Crystal & Case & Functional & Remark & Result \\
\hline
gas-phase reaction Si(NCO)4 + NH3 → Si(NCO)3(NH2) + HNCO & - & transition-state theory on ωB97M(2)//PBE0-D3(BJ) & not checked against measurements; the barrier from the reactants' complex may be much higher & lg(k′/s⁻¹) at 200 °C and 100 Pa coreactant partial pressure, pseudo-first-order -9.3; lg(k′/s⁻¹) at 300 °C and 100 Pa coreactant partial pressure, pseudo-first-order -7.3; lg(k′/s⁻¹) at 400 °C and 100 Pa coreactant partial pressure, pseudo-first-order -6.0 \\
isolated neutral K–Zn diatomic system & lowest potential curve found, separated-atom asymptote set to zero & scalar-relativistic MP2 & not checked against measurements & interatomic potential energy U(r) at r = 0.5 Å 1091.9 eV; interatomic potential energy U(r) at r = 0.6 Å 580.5 eV; interatomic potential energy U(r) at r = 0.7 Å 328.8 eV; interatomic potential energy U(r) at r = 0.8 Å 200.7 eV; interatomic potential energy U(r) at r = 0.9 Å 129.5 eV; interatomic potential energy U(r) at r = 1 Å 86.08 eV \\